First-principles data

- cristobalite-like GeSe2 (I-42d), Pb on Ge's site: DD-RSH-CAM (remark: a further charge may be stable) lowest thermodynamically stable charge state -2 e
- the reaction MoH2(cyclo[C(CH2CH2)CHCHCHCH])(EtCp)* → MoH2(EtCp)* + cyclo[C(CH2CH2)CHCHCHCH]* on Mo(110): harmonic transition-state theory on r²SCAN+rVV10//rev-vdW-DF2 (remark: the same calculation in rev-vdW-DF2 missed its lab check on barriers; an adsorbate's ring lies on the surface, and has nearly left its metal) base-10 logarithm of the forward reaction rate constant in s⁻¹ at 200 °C 10.4, base-10 logarithm of the forward reaction rate constant in s⁻¹ at 300 °C 10.9, base-10 logarithm of the forward reaction rate constant in s⁻¹ at 400 °C 11.2
- an extra Mo atom in amorphous TeO2, charge +2, mean over cells' lowest sites: DFT-r2SCAN (remark: this method missed its lab check; a learned potential made the glass) distance from Mo to its nearest neighbor 1.74 Å
- lanthanum- and yttrium-doped Pca2_1 Hf₀.₅Zr₀.₅O₂ with the two dopants on 6.25% and 6.25% of the cation sites respectively and 3.12% of the O sites vacant for charge compensation, 0 GPa, Hf₁₄Zr₁₄La₂Y₂O₆₂ quasirandom supercell, single configuration: DFT-PBEsol (remark: not checked against measurements) bulk modulus (Voigt–Reuss–Hill average) 199 GPa, arithmetic mean of the Voigt and Reuss shear moduli 86 GPa
- bare Al(111), N atom (in C6H18N3Sn; bonded to 2 C and Sn) of reacted Sn(NMe2)4 (split into C6H18N3Sn (on Al) and C2H6N (on Al)), coverage 0.91 per nm²: PBEsol ΔSCF on r²SCAN+rVV10 geometries (remark: not checked against measurements; other products may be lower; the hole is probably overscreened in this small cell; a charge-transfer final state, so the main line may lie higher) N 1s BE shift vs. N bonded to 2 C and Sn in Sn(NMe2)4(g) (WF of adsorbate-free surface added) -1.53 eV
- B+La co-substituted rocksalt AlN (cation-site fractions: 4.17% B, 4.17% La), 0 GPa, Al₄₄B₂La₂N₄₈ quasirandom supercell, single configuration: DFT-r2SCAN (remark: the same calculation in r2SCAN+rVV10 missed its lab check) total energy relative to the wurtzite structure 455.1 meV per formula unit
- zinc-blende GaAs (#216), N_As–S_As center, defect charge of +1: DFT-r2SCAN net Bader charge of one gallium atom located 1.3 Å from the centre of the defect 0.95 e, mean Bader charge on 2 Ga atoms at 2.9 Å from the defect centre 0.87 e, mean Bader charge on 2 Ga atoms at 3.2 Å from the defect centre 0.75 e, mean Bader charge on 2 As atoms at 3.3 Å from the defect centre -0.67 e, mean Bader charge on 2 As atoms at 3.4 Å from the defect centre -0.66 e, net Bader charge of one gallium atom located 3.9 Å from the centre of the defect 0.85 e
- the first transition state in the aqueous cleavage of the Si-O bond of Si-OH at a bridgehead of the cage Si(OSiH2O)3SiH (a cluster model of SiO2) by acid hydrolysis with H3O⁺, 3 further explicit waters, etchant at 1 mol/L, associative path; at this point: Si-O forms and H transfer: ωB97M-V/SMD//B3LYP-D4 Si-O Wiberg bond order (bond to the leaving group) 0.65, net atomic charge of the silicon centre from intrinsic atomic orbitals 1.89 e, partial charge on the leaving oxygen from intrinsic atomic orbital analysis -0.76 e, WBI of the forming Si–O bond 0.33
- H-terminated Si(100)-(2×1) (one H per dimer atom), band of the symmetric Si-C stretch of CH3 bonded to Si (mixed with the bend of SiH bonded to three Si; one mode per cell) at the reacting site after the step Si-H* + SiMe3Cl → Si-SiMe3* + HCl, cell area 1.2 nm²: rev-vdW-DF2 (remark: the product may have lower forms) harmonic frequency ω 603 cm-1
- β-Si₃N₄, Ga_Si defect, neutral spin-1/2 defects at 1×10²⁰ cm⁻³, direction-averaged: HSE06 (partly with r²SCAN force constants) + T-matrix and Boltzmann transport (remark: the same calculation in r2SCAN missed its lab check; leaves out scattering by the defect's spin or reorientation; may not be converged in the phonon mesh; this method makes the pure crystal's conductivity far too high) increase in thermal resistivity at 300 K 7.5 m K/kW
- the aqueous cleavage of the Hf-O bond of HfF3-OSi(OH)3 (a cluster model of a silicate of Hf) by HCl, 3 further explicit waters, etchant at 1 mol/L, its parts already together, a path on which the metal first binds the new group: PBE0-D3(BJ)/SMD//B3LYP-D4 (remark: this method missed its lab check; in ωB97M-V/SMD it lies below a neighboring minimum, so is no barrier from that side; includes the metal's uptake of water; the metal may hold too few waters; forms with a further bridge, which can be much lower, were left out) G_rel of the 2nd TS (H transfer, 25 °C, reference: reactants at infinite separation) -58.9 kJ mol⁻¹
- tungsten replacing one tantalum atom 0.9 Å below the nitrogen-terminated (101̄1) face of ε-phase TaN: r²SCAN+rVV10 on rescaled rev-vdW-DF2 geometries (remark: the same calculation in rev-vdW-DF2 missed its lab check on pure metals) W_Ta defect formation energy with chemical potentials from solid W and solid Ta 1.64 eV, E_seg (vs. equivalent site 3.3 Å deep, negative when this site is preferred) 0.06 eV
- O vacancy defect near the interface of an amorphous SiO₂ film with a β-Ga₂O₃(010) substrate, 0.8 Å into the β-Ga2O3 from interface 1, at a site bonded to 2 Ga + 1 Si: DFT-HSE06 (remark: one site in one model; shallow levels aren't counted; includes a wider rearrangement of the stack) equilibrium charge state for EF at EV of β-Ga₂O₃ 2 e, preferred charge state for Fermi level at CBM (β-Ga₂O₃) 0.00 e
- reaction AlH3(N(CH3)3)* → AlH3* + N(CH3)3* on Rh(111) precovered with 1.9 acac per nm², 1.57 nm² cell, acac: acetylacetonate: r²SCAN+rVV10//rev-vdW-DF2 (remark: the same calculation in rev-vdW-DF2 missed its lab check on clean surfaces' barriers; the barrier may be too high, as the path starts above the reactants' lowest state; the clean surface was searched harder than the layer; only an estimate, as no saddle converged; the slab's lower magnetic state isn't used; the clean surface's cell may differ in width) transition-state energy relative to that on the clean surface, both referenced to the gas phase 1.15 eV
- In-Ga-Zn oxide (amorphous, 3:1:2 metal atomic ratio), In atom (bonded to 5 O and 1 H; to 6 O without the defect; 2.02 Å from the defect) at an O vacancy holding two H (charge 0; as two H on metals; the missing O was bonded to 2 In, 1 Ga and 1 Zn; nearest metals In at 2.0 Å, In at 2.2 Å, Ga at 2.3 Å, Zn at 2.8 Å and Ga at 3.3 Å): DFT-r2SCAN (remark: not checked against measurements; a learned potential made the glass; includes a lasting rearrangement of the glass; with the core hole its sign may differ) initial-state indium 1s core-electron binding energy minus its mean value in the film without defects 0.03 eV, In 1s BE shift (initial state only, same atom, defective minus pristine) 0.27 eV
- alpha-Al2O3 (R-3c), interstitial Al, net spin 1 μB at charge +2 and 0 μB at charge +1: HISS (remark: one charge is never the lowest (negative U); from an extrapolated curve; such barriers missed their lab check, and real ones can be far lower) classical electron capture barrier at charge +2 from the configuration coordinate diagram 0.03 eV